Formula; Case; Method; Remark; Result
amorphous indium gallium oxide with an atomic In:Ga ratio of 3:1; "In atom (bonded to 5 O; 3.79 Å from the defect) at interstitial H (charge +1; as a hydroxyl; nearest metals Ga at 2.4 Å, In at 2.6 Å, In at 2.7 Å, In at 2.9 Å and In at 3.1 Å)"; r²SCAN; "such values missed their lab check, which had only other elements; a learned potential made the glass"; "indium-115 quadrupolar coupling C_Q -122 MHz; quadrupolar asymmetry 0.23"
amorphous indium zinc oxide with an atomic In:Zn ratio of 2:1; In atom (bonded to 5 O at 2.05 to 2.18 Å), defect-free quenched configuration #4; HSE06 on r²SCAN geometries; "such values missed their lab check, which had only other elements; a learned potential made the glass"; indium-115 quadrupolar coupling C_Q -144 MHz
In-Ga-Zn oxide (amorphous, 3:2:1 metal atomic ratio); "In atom (bonded to 5 O; to 6 O without the defect; 2.30 Å from the defect) at interstitial H (charge -1; as a hydroxyl; nearest metals Ga at 2.3 Å, In at 2.3 Å, In at 2.6 Å, In at 2.9 Å and Ga at 2.9 Å)"; HSE06 on r²SCAN geometries; "such values missed their lab check, which had only other elements; a learned potential made the glass; it may ionize in a larger cell; metals trap two of the electrons, and in HSE06 such forms are almost never as stable as charge +1"; indium-115 quadrupolar coupling C_Q -223 MHz
amorphous In-Zn oxide (In:Zn = 5:1); "In atom (bonded to 5 O; 3.91 Å from the defect) at an O vacancy holding one H (charge -1; as H on metal; the missing O was bonded to 3 In; nearest metals In at 1.7 Å, In at 1.9 Å, In at 2.3 Å, Zn at 3.0 Å and In at 3.8 Å)"; LAK on r²SCAN geometries; "such values missed their lab check, which had only other elements; a learned potential made the glass; it may ionize in a larger cell; metals trap two of the electrons, and in HSE06 such forms are almost never as stable as charge +1"; indium-115 quadrupolar coupling C_Q 173 MHz
amorphous In-Ga-Zn oxide (In:Ga:Zn = 1:2:1); In atom (bonded to 6 O at 2.07 to 2.38 Å), defect-free, quenched sample 5; HSE06 on r²SCAN geometries; "such values missed their lab check, which had only other elements; a learned potential made the glass"; indium-115 quadrupolar coupling C_Q 268 MHz
amorphous In-Ga oxide (In:Ga = 1:2); "In atom (bonded to 6 O; 3.92 Å from the defect) at an O vacancy holding one H (charge -1; as H on metal; the missing O was bonded to 2 In and 1 Ga; nearest metals In at 1.6 Å, Ga at 1.8 Å, In at 2.5 Å, Ga at 3.1 Å and Ga at 3.3 Å)"; HSE06 on r²SCAN geometries; "such values missed their lab check, which had only other elements; a learned potential made the glass; metals trap two of the electrons, and in HSE06 such forms are almost never as stable as charge +1"; indium-115 quadrupolar coupling C_Q -163 MHz
In-Ga-Zn oxide (amorphous, 5:1:6 metal atomic ratio); "In atom (bonded to 6 O; 3.57 Å from the defect) at an O vacancy with one H 2.7 Å away (charge -1; as H on metal; the missing O was bonded to 1 In and 3 Zn; the metals nearest to the vacant site are Zn at 1.6 Å, Zn at 1.8 Å, In at 2.0 Å, Zn at 2.2 Å and Zn at 3.1 Å)"; LAK on r²SCAN geometries; "such values missed their lab check, which had only other elements; a learned potential made the glass; it may ionize in a larger cell; metals trap two of the electrons, and in HSE06 such forms are almost never as stable as charge +1"; indium-115 quadrupolar coupling C_Q 144 MHz
amorphous indium zinc oxide with an atomic In:Zn ratio of 1:2; In atom (bonded to 6 O at 2.13 to 2.42 Å), defect-free quenched configuration #7; HSE06 on r²SCAN geometries; "such values missed their lab check, which had only other elements; a learned potential made the glass; the sign means little, as η is near 1"; indium-115 quadrupolar coupling C_Q -186 MHz